DFT results

silicon nitride, PKA on the Si sublattice, β-Si3N4 structure, bonded to 4 N, 182-atom cell at 0 K, kicked along [0.23 0.03 -0.26 1], 60° from pointing at a bonded neighbour, on a line that passes 1.2 Å from the N atom 3.4 Å ahead, one trajectory after a recoil of 35.7 eV
functional: r2SCAN molecular dynamics
PKA displacement magnitude Δr(t = 3.59 fs): 0.55 angstrom
PKA displacement magnitude Δr(t = 5.05 fs): 0.77 angstrom
PKA displacement magnitude Δr(t = 7.32 fs): 1.09 angstrom
PKA displacement magnitude Δr(t = 11.34 fs): 1.62 angstrom
PKA displacement magnitude Δr(t = 16.62 fs): 2.24 angstrom
PKA displacement magnitude Δr(t = 25.37 fs): 2.94 angstrom

carbon in Fd$\bar{3}$m, PKA on the C sublattice, bonded to 4 C, 184-atom cell at 0 K, kicked about 3° off [111], 3° from pointing at a bonded neighbour, on a line that passes 0.1 Å from the C atom 1.5 Å ahead, one trajectory after a recoil of 35.7 eV
functional: r2SCAN molecular dynamics
PKA displacement magnitude Δr(t = 2.45 fs): 0.55 angstrom
PKA displacement magnitude Δr(t = 3.79 fs): 0.75 angstrom
PKA displacement magnitude Δr(t = 5.23 fs): 0.80 angstrom
PKA displacement magnitude Δr(t = 7.05 fs): 0.75 angstrom
PKA displacement magnitude Δr(t = 11.37 fs): 0.48 angstrom
PKA displacement magnitude Δr(t = 16.95 fs): 0.17 angstrom

silicon carbide in F$\bar{4}$3m, PKA on the C sublattice, bonded to 4 Si, 184-atom cell at 0 K, kicked along [0.75 0.4 1], 54° from pointing at a bonded neighbour, on a line that passes 1.0 Å from the C atom 2.9 Å ahead, one trajectory after a recoil of 27.1 eV
functional: r2SCAN molecular dynamics
PKA displacement magnitude Δr(t = 23.74 fs): 3.36 angstrom
PKA displacement magnitude Δr(t = 36.39 fs): 4.28 angstrom
PKA displacement magnitude Δr(t = 55.94 fs): 4.82 angstrom
PKA displacement magnitude Δr(t = 82.42 fs): 4.80 angstrom
PKA displacement magnitude Δr(t = 121.81 fs): 5.09 angstrom
PKA displacement magnitude Δr(t = 181.83 fs): 5.80 angstrom